First-principles data

rev-vdW-DF2 run on bare WC(0001), ending in W, ordered monolayer of the carboxylic acid C7H6O2 (R-COOH → RCOO* + ½ H2, R = phenyl), 3.9 molecules per nm², 2 per cell (remark: not checked against measurements) finished: Φ_bare = 5.12 eV
r2SCAN+rVV10 run on single Ni atom adsorbed at an A-type, square-microfaceted step of Mg(0001) (remark: the adatom is metastable, as it's lower once it enters or rearranges the surface) finished: energy at the lower step edge relative to the terrace = -1.016 eV
hybrid DFT (HSE06) run on baddeleyite (zirconium oxide), Sc–Mg defect pair (Sc_Zr–Mg_Zr), in its lowest form at each charge (remark: not checked against measurements) finished: defect relaxation volume in charge state -1 at E_F = E_VBM = -1.9 Å³, ΔV_rel (q = -1, E_F = E_C) = -1.3 Å³, strain derivative of the defect formation energy, dE_f/dε, for biaxial tension in the (001) plane, q = -1, E_F at the VBM = -8 meV/%, dE^f/dε under [100] uniaxial tension, charge state -1, E_F = E_V = -55 meV/%
r2SCAN+rVV10 run on antiparallel-oriented AlS-on-PtS2 heterobilayer (GaSe-type AlS), AbC-BaaB, sites lettered from the bottom, anions in capitals, strained to a common lattice (remark: not checked against measurements) finished: energy relative to AbC AccA stacking = 1.38 meV per unit cell, interlayer distance between facing atomic planes = 3.149 Å, electrostatic potential step Δφ across the slab (vacuum above minus below) = 141.3 mV, rigid-layer shear (C) mode frequency = 18.5 cm-1, rigid-layer compressional mode frequency = 33.9 cm-1, interlayer electron transfer (bottom to top) = -3.59 ×10¹² cm⁻²
DD-PBE0 on HSE06 geometries run on aluminium nitride, S–Hf defect pair (S_N–Hf_Al), charge 0, spin 1, about C3v symmetry, nucleus: Al with 4 N at 1.84 to 1.91 Å, 3.2 Å from the atom with the most spin, mean of 6 alike (remark: the sign means little, as η is near 1) finished: e²qQ/h of ²⁷Al = -3.49 MHz
LAK on r2SCAN geometries run on melt-quenched amorphous InGaZnO4 (quench rate 3 K/ps), H on metal at interstitial H (charge -1) (remark: such values missed their lab check, which had only other elements; a learned potential made the glass; most sites include a lasting rearrangement of the glass; most sites probably have a lower form) finished: average of abs(C_Q) for hydrogen-2 over the 4 sites where it is bound to 1 In and 1 Ga = 0.053 MHz
hybrid DFT (HSE06) run on baddeleyite-type hafnium dioxide, Y–F defect pair (Y_Hf–F_O), charge -1, spin 1/2, on the O site with 3 Hf at a mean 2.08 Å, about C1 symmetry, nucleus: Hf with 7 O at 2.04 to 2.24 Å, 3.53 Å from the atom with the most spin (remark: hardly checked against measurements for such a metal; the orbital term is left out, and may be large; the isotropic part lacks core polarization) finished: smallest-magnitude principal value of the ¹⁷⁷Hf hyperfine tensor = 11.7 MHz, intermediate-magnitude principal value of the ¹⁷⁷Hf hyperfine tensor = 12.6 MHz, ¹⁷⁷Hf principal hyperfine coupling constant (largest in magnitude) = 12.9 MHz
DFT (r2SCAN) run on tantalum disilicide in No. 180, diffusion of interstitial Cr finished: Bader atomic charge of chromium in the transition-state configuration = -0.27 e, Cr magnetic moment at the saddle point = 0.65 μ_B, saddle-point relaxation volume = 18.8 Å³, nearest chromium-silicon distance at the transition state = 2.10 Å, nearest chromium-tantalum distance at the transition state = 2.42 Å